DFT results

bare Cu(111), surface Cu atom (bonded to 9 Cu, and to 2 C of the adsorbate; 0.1 Å above the adsorbate-free surface's top heavy atom; one of 2 alike) beside intact adsorbed C2H2, coverage 1.14 per nm²; PBEsol ΔSCF on r²SCAN+rVV10 geometries; Cu 2p3/2 binding energy (referenced to the Fermi level, calibrated to one measured line): 932.88 eV; ΔBE(Cu 2p3/2) vs. the substrate peak: 0.07 eV